DFT results

r²SCAN+rVV10 gives orthorhombic Sc7Ge2Te2 [Imm2] an elongation of the Wulff shape of 1.24, a particle flatness (Wulff model) of 1.082, a proportion of the equilibrium particle surface occupied by the dominant facet type of 23 %, an area-weighted mean surface energy from the Wulff construction of 1.14 J m⁻², a 5 nm particle formation energy of -0.733 eV/atom and a particle sphericity from the Wulff construction of 0.95.
r2SCAN predicts that ZrWAl6 [P4/mmm] has an elongation of the Wulff shape of 1.18, a particle flatness (Wulff model) of 1, a proportion of the equilibrium particle surface occupied by the dominant facet type of 36 %, an area-weighted mean surface energy from the Wulff construction of 1.64 J m⁻², a 5 nm particle formation energy of -0.125 eV/atom and a particle sphericity from the Wulff construction of 0.94.
r2SCAN gives ScAlB3 [Cmcm] an elongation of the Wulff shape of 1, a particle flatness (Wulff model) of 1.1, a proportion of the equilibrium particle surface occupied by the dominant facet type of 53 %, an area-weighted mean surface energy from the Wulff construction of 2.175 J m⁻², a 5 nm particle formation energy of -0.421 eV/atom and a particle sphericity from the Wulff construction of 0.93.
r2SCAN predicts that tetragonal CrPd8 [I4/mmm] has an elongation of the Wulff shape of 1.07, a particle flatness (Wulff model) of 1, a proportion of the equilibrium particle surface occupied by the dominant facet type of 52 %, an area-weighted mean surface energy from the Wulff construction of 1.64 J m⁻², a 5 nm particle formation energy of 0.114 eV/atom and a particle sphericity from the Wulff construction of 0.94.